1. Mg<sub>5</sub>AgIn<sub>2</sub>Ga<sub>2</sub> intermetallic [P4/mbm]: DFT (r2SCAN) 4d-projected electron count per Ag site in the occupied bands 9.9, band center ε_4d − E<sub>F</sub> of occupied Ag states -5.59 eV, 5s-projected electron count per In site in the occupied bands 1.4, band center ε_5s − E<sub>F</sub> of occupied In states -5.16 eV, 5p-projected electron count per In site in the occupied bands 2.5, band center ε_5p − E<sub>F</sub> of occupied In states -2.92 eV
2. LaYNi<sub>2</sub>B<sub>2</sub>N<sub>2</sub> [P4mm]: DFT (r2SCAN) 3d-projected electron count per Ni site in the occupied bands 8.7, band center ε_3d − E<sub>F</sub> of occupied Ni states -2.46 eV, 2p-projected electron count per B site in the occupied bands 2.2, band center ε_2p − E<sub>F</sub> of occupied B states -4.48 eV, 2p-projected electron count per N site in the occupied bands 3.9, band center ε_2p − E<sub>F</sub> of occupied N states -4.51 eV
3. C<sub>3</sub>H<sub>6</sub>NO<sub>5</sub>PZn [P2<sub>1</sub>/c]: r²SCAN+rVV10 2p-projected electron count per C site in the occupied bands 2.6, centre of gravity of the occupied C 2p states with respect to the top of the valence band -5.12 eV, 3p-projected electron count per P site in the occupied bands 1.3, centre of gravity of the occupied P 3p states with respect to the top of the valence band -4.98 eV, 2p-projected electron count per O site in the occupied bands 5.0, centre of gravity of the occupied O 2p states with respect to the top of the valence band -2.73 eV
4. CuAg<sub>2</sub>Zn<sub>4</sub> intermetallic [P1]: DFT (r2SCAN) 3d-projected electron count per Cu site in the occupied bands 9.8, band center ε_3d − E<sub>F</sub> of occupied Cu states -3.33 eV, 4d-projected electron count per Ag site in the occupied bands 9.9, band center ε_4d − E<sub>F</sub> of occupied Ag states -5.41 eV, 3d-projected electron count per Zn site in the occupied bands 10, band center ε_3d − E<sub>F</sub> of occupied Zn states -7.81 eV